Formula & Space group & Case & Functional & Remark & Result \\
\hline
AuAlC2N4 & C2/m & - & PBE & - & lowest optical phonon frequency at Γ (imaginary shown as negative) 105.1 1/cm; average high-frequency dielectric constant 4.850; n_avg (long-wavelength limit, mean over directions) 2.202 \\
HgZnSeTe & P3m1 & Sb substituting for Te, 1 in 9 & PBEsol & doubtful & cell spin magnetic moment 0.130 μ_B; largest on-site spin moment 0.016 μ_B \\